Calculated properties

HSE12 run on Hf7Nb12Mo2W7C21 (R3), far pair finished: electronic DOS in a window of about ±0.4 eV centered on the Fermi energy = 0.174 states/eV per atom
SevenNet-0 (machine-learned potential) run on tetragonal NaLiSeO4 (I-4) finished: G_Hill = 11.14 GPa, E_VRH = 29.85 GPa, C11 = 45.83 GPa, C12 = 22.87 GPa, C13 = 26.15 GPa, C33 = 37.92 GPa
HSE06 run on tetragonal AgBiOSe (P4/nmm), (101) surface plane, 11.0-Å-thick slab finished: E_vac − E_CBM = 4.30 eV
HSE06 run on rhombohedral Sc4PdZnGa2 (R-3m), (11-20) surface plane, 11.7-Å-thick slab finished: electronic DOS in a window of about ±0.2 eV centered on the Fermi energy = 0.450 states/eV per atom
r2SCAN run on Cs3ClBr2 (P-3m1), (10-10) surface, 8.7 Å film finished: IP = 5.11 eV
PET-OMat-S (machine-learned potential) run on tetragonal CrPd6Sn (P4/mmm), neutral chromium on the tin site, 32 atoms per supercell, pure elements as reference finished: energy of formation = 1.72 eV
r2SCAN+rVV10+SOC run on rhombohedral CsScS2 (R3m), (11-20) surface plane, 9.6-Å-thick slab finished: specific surface energy = 0.59 J m⁻²
PBEsol run on rock-salt indium(II) telluride, substitutional arsenic impurity at the indium site, 12.5% As doping finished: unit cell dimension a = 6.124 Å, ⟨d⟩ from the doped site to its 6 NNs = 2.985 Å, relative change in mean atomic volume = -1.587 %
PBEsol run on monoclinic GeSi6C6Sn (Cm) (remark: doubtful: it relaxed to a cell whose proportions differ from the given one's by over 8%) finished: electronic DOS in a window of about ±0.4 eV centered on the Fermi energy = 0.089 states/eV per atom
HSE06 run on hexagonal InSn (P-6m2), (11-20) surface plane, 14.6-Å-thick slab (remark: doubtful: the cells may differ in a second way, such as a distortion that only some of them made, so their differences needn't come from the stated change) finished: WF = 4.08 eV
HSE06 run on cubic PdHg (P213), (001) surface plane, 10.4-Å-thick slab (remark: doubtful: it includes the strain energy of another functional's geometry) finished: specific surface energy = 0.73 J m⁻²
MACE-MPA-0+D3(BJ) (machine-learned potential) run on Al2NP (Cm) finished: ΔEf = -0.92 eV atom⁻¹
PBEsol run on tetragonal CaMg2Y3 (P4/mmm), (110) surface plane, 7.9-Å-thick slab finished: WF = 3.27 eV
HSE06 run on monoclinic Sn5SiN8 (Pm) finished: mean separation ⟨d⟩ between silicon and its 4 closest neighbors = 1.811 Å, mean separation ⟨d⟩ between tin and its 4 closest neighbors = 2.024 Å
HSE06 run on tetragonal ZrTa2Al4 (I4/mmm), (101) surface plane, 8.4-Å-thick slab finished: WF = 4.50 eV
WC run on chalcopyrite CuBSe2 (remark: doubtful: it includes the strain energy of another functional's geometry) finished: ΔEf = -0.09 eV atom⁻¹